{"compound": "intermetallic FePt3", "space_group": "P6_3/mmc, #194", "system": "(10-11) surface plane, 9.7 Å film", "method": "PBEsol+DMFT", "largest local d moment surviving at long times in the paramagnet [Bohr magnetons]": 2.985, "largest instantaneous d-electron local moment [Bohr magnetons]": 3.099}
{"compound": "intermetallic RuFeAl2", "space_group": "Fm-3m, #225", "system": "(110) surface plane, 8.3 Å film", "method": "PBEsol+DMFT", "largest local d moment surviving at long times in the paramagnet [Bohr magnetons]": 2.157, "largest instantaneous d-electron local moment [Bohr magnetons]": 2.457}
{"compound": "Cu2MnSiSe4", "space_group": "I-42m, #121", "system": "neutral interstitial Li atom, 32-atom cell", "method": "PBEsol+DMFT", "largest local d moment surviving at long times in the paramagnet [Bohr magnetons]": 4.790, "largest instantaneous d-electron local moment [Bohr magnetons]": 4.813}
{"compound": "BaWFeP2", "space_group": "I-4m2", "system": "(100) surface, 3.8 Å film", "method": "PBEsol+DMFT", "largest local d moment surviving at long times in the paramagnet [Bohr magnetons]": 1.968, "largest instantaneous d-electron local moment [Bohr magnetons]": 2.322}
{"compound": "NbMnAs (niobium manganese arsenide)", "space_group": "P-62m, #189", "method": "PBEsol+DMFT", "remark": "not the ground state", "largest local d moment surviving at long times in the paramagnet [Bohr magnetons]": 2.209, "largest instantaneous d-electron local moment [Bohr magnetons]": 2.788}
{"compound": "intermetallic ScFe6Sn6", "space_group": "P6/mmm, #191", "system": "substitutional Zn impurity at the Sn site (site 3 of 3), 1 in 18", "method": "PBEsol+DMFT", "largest local d moment surviving at long times in the paramagnet [Bohr magnetons]": 1.549, "largest instantaneous d-electron local moment [Bohr magnetons]": 2.183}
{"compound": "intermetallic FeCoGa2", "space_group": "P4/mmm, #123", "system": "neutral Fe vacancy, 32-atom cell", "method": "PBEsol+DMFT", "largest local d moment surviving at long times in the paramagnet [Bohr magnetons]": 0.974, "largest instantaneous d-electron local moment [Bohr magnetons]": 1.909}
{"compound": "intermetallic TiMnRh2", "space_group": "P4/mmm, #123", "system": "substitutional Ni impurity at the Mn site, 1 in 8", "method": "PBEsol+DMFT", "largest local d moment surviving at long times in the paramagnet [Bohr magnetons]": 4.055, "largest instantaneous d-electron local moment [Bohr magnetons]": 4.141}